Within r2SCAN+rVV10, (C4H4N2)(C6H2O2F4) in P-1 is found to have a C 2p orbital occupancy per atom of 2.3, a band center ε_2p − E_VBM of occupied C states of -6.10 eV, a H 1s orbital occupancy per atom of 0.5, a band center ε_1s − E_VBM of occupied H states of -7.05 eV, an O 2p orbital occupancy per atom of 4.6 and a band center ε_2p − E_VBM of occupied O states of -5.15 eV.
Within r2SCAN+rVV10, KS2 in I-42d is found to have a K 3p orbital occupancy per atom of 6.0, a band center ε_3p − E_VBM of occupied K states of -13.07 eV, a S 3p orbital occupancy per atom of 4.5 and a band center ε_3p − E_VBM of occupied S states of -2.70 eV.
Within r2SCAN+U+rVV10, Fe(SO4)2 in C2/m is found to have a Fe 3d orbital occupancy per atom of 5.6, a normalized first moment of the occupied Fe 3d projected density of states about EF of -6.01 eV, a S 3p orbital occupancy per atom of 1.2, a normalized first moment of the occupied S 3p projected density of states about EF of -6.27 eV, an O 2p orbital occupancy per atom of 4.8 and a normalized first moment of the occupied O 2p projected density of states about EF of -3.17 eV.
Within r2SCAN, Mg4Pt5Zn in P4/mmm is found to have a Pt 5d orbital occupancy per atom of 9.4, a normalized first moment of the occupied Pt 5d projected density of states about EF of -3.29 eV, a Zn 3d orbital occupancy per atom of 10 and a normalized first moment of the occupied Zn 3d projected density of states about EF of -7.37 eV.
Within r2SCAN, LuAlO3 in Pnma is found to have a Lu 5d orbital occupancy per atom of 1.2, a band center ε_5d − E_VBM of occupied Lu states of -2.76 eV, a Lu 4f orbital occupancy per atom of 14, a band center ε_4f − E_VBM of occupied Lu states of -1.57 eV, an Al 3p orbital occupancy per atom of 0.7 and a band center ε_3p − E_VBM of occupied Al states of -3.79 eV.
LaNi5As2 in Immm was studied in r2SCAN, where its La 5d orbital occupancy per atom equals 2.4, its normalized first moment of the occupied La 5d projected density of states about EF equals -2.95 eV, its La 4f orbital occupancy per atom equals 0.2, its normalized first moment of the occupied La 4f projected density of states about EF equals -1.93 eV, its Ni 3d orbital occupancy per atom equals 8.8 and its normalized first moment of the occupied Ni 3d projected density of states about EF equals -1.99 eV.
MgIrSn4 in I4/mcm was studied in r2SCAN, where its Ir 5d orbital occupancy per atom equals 8.2, its normalized first moment of the occupied Ir 5d projected density of states about EF equals -3.36 eV, its Sn 5s orbital occupancy per atom equals 1.6, its normalized first moment of the occupied Sn 5s projected density of states about EF equals -7.51 eV, its Sn 5p orbital occupancy per atom equals 2.7 and its normalized first moment of the occupied Sn 5p projected density of states about EF equals -3.89 eV.
Y8Ru3Pt2 in Cmmm was studied in r2SCAN, where its Y 4d orbital occupancy per atom equals 2.0, its normalized first moment of the occupied Y 4d projected density of states about EF equals -1.95 eV, its Ru 4d orbital occupancy per atom equals 7.5, its normalized first moment of the occupied Ru 4d projected density of states about EF equals -1.79 eV, its Pt 5d orbital occupancy per atom equals 9.0 and its normalized first moment of the occupied Pt 5d projected density of states about EF equals -3.73 eV.
NaScB14 in Imma was studied in r2SCAN, where its Sc 3d orbital occupancy per atom equals 1.9, its band center ε_3d − E_VBM of occupied Sc states equals -3.81 eV, its B 2p orbital occupancy per atom equals 2.4 and its band center ε_2p − E_VBM of occupied B states equals -4.86 eV.
C3H8CoN2O6 in P212121 was studied in r2SCAN+U+rVV10, where its N 2p orbital occupancy per atom equals 3.8, its band center ε_2p − E_VBM of occupied N states equals -6.87 eV, its H 1s orbital occupancy per atom equals 0.6, its band center ε_1s − E_VBM of occupied H states equals -6.92 eV, its Co 3d orbital occupancy per atom equals 7.2 and its band center ε_3d − E_VBM of occupied Co states equals -1.97 eV.
Within r2SCAN, half-Heusler TbNiSb is found to have a Sb 5p orbital occupancy per atom of 3.7 and a band center ε_5p − E_VBM of occupied Sb states of -3.16 eV.
BaZn3Ga2 in C2/m was studied in r2SCAN, where its Ga 4p orbital occupancy per atom equals 3.3 and its normalized first moment of the occupied Ga 4p projected density of states about EF equals -2.55 eV.
KUOS2 in P21/m was studied in r2SCAN+rVV10, where its K 3p orbital occupancy per atom equals 6.0, its band center ε_3p − E_VBM of occupied K states equals -12.93 eV, its U 6d orbital occupancy per atom equals 2.0, its band center ε_6d − E_VBM of occupied U states equals -3.43 eV, its U 5f orbital occupancy per atom equals 2.7 and its band center ε_5f − E_VBM of occupied U states equals -1.45 eV.
Ni6Zn5Ga in P2/m was studied in r2SCAN, where its Ga 4p orbital occupancy per atom equals 3.0 and its normalized first moment of the occupied Ga 4p projected density of states about EF equals -4.44 eV.
Within r2SCAN, Hf2CoAs2 in P63/mmc is found to have a Hf 5d orbital occupancy per atom of 3.2, a normalized first moment of the occupied Hf 5d projected density of states about EF of -3.32 eV, a Co 3d orbital occupancy per atom of 7.9, a normalized first moment of the occupied Co 3d projected density of states about EF of -2.17 eV, an As 4s orbital occupancy per atom of 1.5 and a normalized first moment of the occupied As 4s projected density of states about EF of -12.49 eV.
Within r2SCAN, RbK2GdNb2O8 in P-3m1 is found to have a Rb 4p orbital occupancy per atom of 6.0, a band center ε_4p − E_VBM of occupied Rb states of -8.52 eV, a K 3p orbital occupancy per atom of 6.0, a band center ε_3p − E_VBM of occupied K states of -11.59 eV, a Gd 5d orbital occupancy per atom of 1.2 and a band center ε_5d − E_VBM of occupied Gd states of -2.28 eV.